Computed values

Crystal  Case  Theory  Remark  Result
dried non-crystalline SiO2 with strained, surface-exposed Si and free OH at an areal density of 1.4 nm⁻²  F atom (bonded to Si of the surface) of reacted BF3 (split into BF2 (on O) and F (on Si)), adsorption density 0.69 nm⁻²  r2SCAN ΔSCF on r2SCAN+rVV10 geometries  not checked against measurements; one small patch, and a learned potential made the glass; the surface is metastable, as it has a lower form; other products may be lower  F 1s core-level shift (CLS) from the line of F bound to B in gas-phase BF3 -2.07 eV; initial-state contribution to the fluorine 1s chemical shift from fluorine bonded to boron in BF3 vapour -0.66 eV; F 1s BE shift due to final-state effects, referenced to F bound to B in BF3 vapor -1.41 eV
pristine (0001) facet of α-phase Al2O3  F atom (bonded to C, and to Al of the surface) of intact adsorbed CF3COOH, adsorption density 0.73 nm⁻²  PBEsol ΔSCF on r2SCAN+rVV10 geometries  not checked against measurements; at best metastable, as a reacted form is lower; a bond of the surface opens  F 1s core-level shift (CLS) from the line of F bound to C in gas-phase CF3COOH -1.32 eV
hydroxylated m-HfO2(-111) with terminal and bridging OH coverages of 2.3 and 2.3 nm⁻²  F atom (bonded to Hf, and to Hf of the surface; one of 2 alike) of intact adsorbed HfF4, adsorption density 0.76 nm⁻²  HSE06 ΔSCF on r2SCAN+rVV10 geometries  not checked against measurements  F 1s core-level shift (CLS) from the line of F bound to Hf in gas-phase HfF4 -2.09 eV
adsorbate-free Si(100) with buckled Si-Si dimers in a p(2×2) arrangement  F atom (bonded to Ta, and to Si of the surface) of intact adsorbed TaF5, adsorption density 0.85 nm⁻²  HSE06 ΔSCF on r2SCAN+rVV10 geometries  not checked against measurements; partly dissociated, with a bond stretched by over 18%  F 1s binding energy shift vs. Ta-bonded F in gaseous TaF5 (F–Ta bond length 1.88 Å) -1.40 eV